Computed values

reaction MoCp(CO)2(NO)* + O* → Mo(CO)2(NO)* + cyclo[CH(O)CHCHCHCH]* on Mo(321) precovered with 10.8 O per nm², cell cross-section 1.67 nm^2 | harmonic transition-state theory on optB88-vdW//rev-vdW-DF2 (remark: the same calculation in rev-vdW-DF2 missed its lab check on clean surfaces' barriers; the surface itself rearranges; the layer rearranges into a higher form than its reference, and a lower one may exist; only an estimate, as no saddle converged; may be too fast, as any rise to the separated fragments isn't counted) | log10 of the forward rate constant in s⁻¹ (200 °C, per site at unit coverages): -44.1 | log10 of the forward rate constant in s⁻¹ (300 °C, per site at unit coverages): -34.0 | log10 of the forward rate constant in s⁻¹ (400 °C, per site at unit coverages): -26.9
RhSi (Pnma, orthorhombic), free-standing (010) nanofilm (thickness 0.46 nm), 3-atomic-layer-thick film | DFT-r2SCAN (remark: magnetic here, unlike the bulk, perhaps spuriously; functionals differ widely on its moments) | largest atomic magnetic moment: 0.31 μB | lowest atomic magnetic moment (negative if opposed to the largest): 0.00 μB | net sum of the atomic magnetic moments (per 12-atom cell): 1.28 μB
hexagonal La2O3 (P-3m1), Ge on La's site, charge 0, spin 1/2, about C3v symmetry, nucleus: La with 7 O at 2.34 to 2.78 Å, 6.65 Å from the atom with the most spin | r2SCAN on HSE06 geometries (remark: this charge is never the stable one; the isotropic part lacks core polarization) | isotropic ¹³⁹La hyperfine coupling a: 6.37 MHz | axial ¹³⁹La hyperfine coupling b (A∥ = a + 2b): 0.17 MHz
MgZnSe₂ (P4̄m2, tetragonal), Oᵢ center, ordered alloy, chemical potentials referenced to the elemental phases | DFT-HSE06 (remark: a lower state may be missing; not checked against measurements) | formation energy with Fermi level in mid gap: -0.55 eV | most stable charge with Fermi level in mid gap: 0.00 e | formation energy with Fermi level at valence band top (charge +1): -0.75 eV | formation energy with Fermi level at valence band top (charge 0): -0.55 eV | formation energy with Fermi level at valence band top (charge -2): 3.38 eV
amorphous Ga-Zn mixed oxide with a molar Ga-to-Zn ratio of 1:2, Ga atom (bonded to 5 O; 3.25 Å from the defect) at an O vacancy holding two H (charge 0; as two H on metals; the missing O was bonded to 4 Zn; nearest metals Zn at 1.6 Å, Zn at 1.8 Å, Zn at 2.3 Å, Zn at 2.6 Å and Zn at 3.4 Å) | HSE06 on r2SCAN geometries (remark: such values missed their lab check; a learned potential made the glass) | quadrupole coupling C_Q of ⁷¹Ga: 26.9 MHz
inverse spinel Zn₂SnO₄ (P4₁22, tetragonal), B(Sn) center | r2SCAN with HSE06 band edges + a polaron self-interaction correction (remark: the host's gap may be too narrow; the carriers probably lie mostly on the host's atoms; this method missed its lab check) | transition level above valence band (0/-1): 1.45 eV | transition level below conduction band (0/-1): 1.82 eV
HfZrO₄ (Pc, monoclinic), F(O)–Sc(Hf) complex, polar orthorhombic phase, Hf and Zr in alternate (001) planes, charge +1, spin 1/2, on the O site with 2 Hf and 1 Zr at a mean 2.11 Å, about C1 symmetry, nucleus: O with 2 Zr at 2.06 to 2.15 Å and 1 Hf at 2.13 Å, 2.68 Å from the atom with the most spin | PBEsol on HSE06 geometries (remark: a lower, rearranged state exists) | isotropic ¹⁷O hyperfine coupling a: -3.73 MHz | axial ¹⁷O hyperfine coupling b (A∥ = a + 2b): -10.8 MHz | quadrupole coupling eQVzz/h of ¹⁷O: 0.83 MHz | net spin on the atom (in its Voronoi cell): 0.068 electrons
bare wurtzite ZnO(10-10), reaction BCl3 → BCl2* + Cl* (dissociative adsorption), slab area 1.34 nm² per cell | RPBE//r2SCAN+rVV10 (remark: not checked against measurements) | adsorption energy before reaction (negative if bound): -1.23 eV | reaction energy (from the separated reactants to the product): -1.74 eV
wurtzite GaN (P63mc), Fe on Ga's site next to Ge on Ga's site, charge +1, spin 5/2, about Cs symmetry, nucleus: Ga with 4 N at 1.95 Å, 3.19 Å from the atom with the most spin | DD-PBE0 on HSE06 geometries | quadrupole coupling eQVzz/h of ⁶⁹Ga: 2.58 MHz | net spin on the atom (in its Voronoi cell): 0.011 electrons
an SnS-type monolayer of PbGeSe2 (Ge and Se above, Pb and Se below), in a form with the polar displacement along the diagonal, on its own relaxed lattice | DFT-PBEsol (remark: not checked against measurements) | energy relative to the polar form: 12.84 meV per 4-atom cell
Si0.5Ge0.5(100)-(2×1), with one Cl on each dimer atom, etch step Cl(g) → Cl (on its neighbour Si), with none of the surface's bonds parted (the first reaction of Cl• near the Si-Si back bond of (*GeCl)(*Si)2SiCl), near the site: one Si atom starts bonded to Si at 2.35, Ge at 2.38, Ge at 2.40, Ge at 2.40 Å, 1.22 nm² cell | r2SCAN+rVV10 (remark: this method missed its lab check on barriers; another bond may react more easily; its electronic state is in doubt; one random arrangement of the alloy; semilocal DFT tends to lower or remove radicals' barriers; the etchant has already bound at the start; the saddle may be that of another motion) | activation barrier (from the start of the path): 0.00 eV
hafnon (HfSiO₄), P(Si)–Va(Hf) complex, charge 0, spin 1/2, about C1 symmetry, nucleus: P with 4 O at 1.50 to 1.56 Å, part of the defect, 4.4 Å from the atom with the most spin | PBEsol on HSE06 geometries (remark: this charge is never the stable one; the isotropic part lacks core polarization; in a test radical the isotropic part was over 25% off the all-electron value) | isotropic ³¹P hyperfine coupling a: -1.40 MHz | axial ³¹P hyperfine coupling b (A∥ = a + 2b): 0.28 MHz
InAlP2 (P-4m2), Er on In's site | DFT-HSE06 | only stable charge: 0.00 e
nonpolar layered hexagonal Al₀.₇₅Sc₀.₂₅N with its layers held flat and beryllium substituting for 2.08% of the cations and oxygen for 2.08% of the anions, unstressed, disorder represented by a single Al₃₅Sc₁₂BeN₄₇O quasirandom cell | DFT-r2SCAN (remark: not checked against measurements) | lattice constant a: 3.391 Å | lattice constant c: 4.260 Å
clean In₀.₅Ga₀.₅As(110) surface, C atom (bonded to 3 H and C; one of 2 alike) of intact adsorbed acetylacetone (enol), surface concentration Γ = 0.69 nm⁻² | r2SCAN on r2SCAN+rVV10 geometries (remark: the alloy is an ordered stand-in; less sure, as electrons probably drifted into a level that the hole pulls down) | Bader charge of C (with the core hole, counting its charge): -1.16 e | adsorbate's gain of Bader electrons with the core hole (which overstates the charge transfer): 0.20
gas-phase dissociative ionization e⁻ + YCp2Br → YCpBr⁺ + Cp + 2 e⁻ | r2SCAN-D4//ωB97X-D3(BJ) (remark: not checked against measurements) | thermochemical threshold energy at 0 K: 9.96 eV
ScAl₇N₈ (Cm, monoclinic), substitutional vanadium impurity at the Sc site, ordered alloy, under the most favorable growth conditions for the defect, Δμ_V = -0.57 eV and Δμ_Sc = -2.23 eV relative to the elemental phases | r2SCAN with HSE06 band edges (remark: the host itself is unstable; the chemical potentials are unsure; not checked against measurements) | formation energy with Fermi level at valence band top (charge +2): -4.76 eV | formation energy with Fermi level at valence band top (charge +1): -2.73 eV | formation energy with Fermi level at valence band top (charge 0): 0.14 eV | formation energy with Fermi level at valence band top (charge -1): 5.17 eV | formation energy with Fermi level at valence band top (charge -2): 10.84 eV | formation energy with Fermi level in mid gap: -0.06 eV
gaseous InMe2(NH2), name: amidodimethylindium | binary-encounter-Bethe (BEB) theory on G0W0 levels//ωB97X-D3(BJ) (remark: not checked against measurements) | total electron-impact ionization cross section at 70 eV: 14.2 Å² | total electron-impact ionization cross section at 100 eV: 13.8 Å² | total electron-impact ionization cross section at 200 eV: 11.1 Å² | total electron-impact ionization cross section at 500 eV: 6.68 Å² | total electron-impact ionization cross section at 1000 eV: 4.10 Å²
C (Fd3̄m, cubic), Na(C) center, charge -1, spin 1, about C2v symmetry, nucleus: C with 4 C at 1.52 to 1.55 Å, 2.25 Å from the atom with the most spin, mean of 4 alike | DFT-HSE06 | principal ¹³C hyperfine value (smallest in size): 18.1 MHz | principal ¹³C hyperfine value (middle in size): 18.3 MHz | principal ¹³C hyperfine value (largest in size): 25.3 MHz | core-polarization part of the isotropic ¹³C hyperfine coupling: -1.88 MHz
Ni4 adsorbed on single-layer 1T-PtSe₂, lowest-lying isomer found, unreacted with the support | DFT-PBEsol (remark: the same calculation in r2SCAN+rVV10 missed its lab check; rests on an intact structure that is metastable against reacting with the surface) | binding energy per atom against isolated adatoms (positive if bound): 0.17 eV | energy to detach one atom as an isolated adatom: 0.24 eV | energy per atom relative to the bulk metal: 1.72 eV | binding energy per atom against free atoms (positive if bound): 3.74 eV | energy to split into adsorbed clusters of 2 and 2 atoms: 0.81 eV
a-HfO₂-coated a-In₃GaZn₂O₈, Zn atom (bonded to 2 O at 1.96 to 2.06 Å and 1 Hf at 3.06 Å; 1.5 Å from the defect's centre; 1.0 Å into the amorphous In3GaZn2O8 from the interface) at an O vacancy (charge 0; 0.1 Å into the amorphous HfO2 from the interface) in a stack | PBEsol ΔSCF on HSE06 geometries (remark: atoms' shifts narrowly missed their lab check; one small model of the interface) | core-level Zn 2p binding-energy shift (relative to the same atom without the defect): -0.26 eV | initial-state part of the Zn 2p shift (relative to the same atom without the defect): 0.45 eV | final-state (screening) part of the Zn 2p shift (relative to the same atom without the defect): -0.71 eV
β-Si3N4 (P63/m), interstitial Ta, net spin 1 μB at charge 0 and 0 μB at charge -1, in a metastable form at charge -1 | HISS (remark: one charge is never the lowest (negative U); such values missed their lab check) | emission width at 0 K (hole capture at charge -1): 0.52 eV
amorphous In-Ga mixed oxide with a molar In-to-Ga ratio of 1:1, metal with a share of the trapped electrons at interstitial H (charge -1; with two electrons trapped on metals) | DFT-r2SCAN (remark: such values missed their lab check; a learned potential made the glass; some sites may ionize in a larger cell; most sites include a lasting rearrangement of the glass; most sites are probably less stable than at charge +1) | size of the quadrupole coupling C_Q of ⁷¹Ga (mean over 11 sites where that is Ga): 18.2 MHz | size of the quadrupole coupling C_Q of ⁷¹Ga (lowest of 11 sites where that is Ga): 8.5 MHz | size of the quadrupole coupling C_Q of ⁷¹Ga (highest of 11 sites where that is Ga): 29.5 MHz | scatter (1σ) of the size of the quadrupole coupling C_Q of ⁷¹Ga (over 11 sites where that is Ga): 6.3 MHz
reaction Al(iPr-amd)(C2H5)2* → Al(iPr-amd)(C2H5)* + C2H5* on Al-terminated Ni2Al3(10-11), iPr-amd: N,N'-diisopropylacetamidinate | RPBE//rev-vdW-DF2 (remark: the reactant is unbound in this method, so this means little) | activation barrier from the adsorbed reactant: 1.07 eV